Calculated properties

We ran r²SCAN on Sc4Au3Cu in P4/mmm (+1.5% biaxial strain in the (001) plane) and found that its density of states within about 0.2 eV of the Fermi level is 0.658 states/eV per atom and its mean in-plane stress, positive in tension is 2.287 GPa. We ran r²SCAN on Cr6Fe7 in R-3m ((0001) plane strained biaxially by +1%) and found that its density of states within about 0.4 eV of the Fermi level is 0.976 states/eV per atom, its spin polarisation near the Fermi level is 28.30 %, its largest spin moment on one atom is 3.396 μB, its energy relative to the unstrained cell is 0.925 meV/atom and its mean in-plane stress, positive in tension is 1.604 GPa. We ran SevenNet-l3i5 (machine-learned potential) on Ag2AsOF5 in Imm2 and found that its formation energy is -1.51 eV/atom. When ULi4O5 in I4/m ((001) plane strained biaxially by +0.75%) is calculated with GGA-PBEsol (remark: without LO-TO splitting), the highest zone-center phonon is 700 cm-1. When GeSiC in Ima2 (at p = 1.5 GPa) is calculated with GGA-PBEsol, the density of states within about 0.2 eV of the Fermi level is 0.399 states/eV per atom. When GaCo2Ge in Fm-3m (+2.25% [111] uniaxial strain) is calculated with GGA-PBEsol, the density of states within about 0.2 eV of the Fermi level is 0.412 states/eV per atom, the mean Fermi velocity is 4.567 10⁵ m/s, the spin polarisation near the Fermi level is 26.89 %, the largest spin moment on one atom is 0.617 μB, the magnetocrystalline anisotropy (positive for an easy axis) is -0.006 meV/atom and the magnetocrystalline anisotropy per volume (positive for an easy axis) is -0.086 MJ/m³. When Sn5Si3 in P-4m2 is calculated with r²SCAN, the bulk modulus is 57 GPa. When Zn4Hg2SeTe5 in P3m1 is calculated with HSE06, the calculated band gap is 0.58 eV.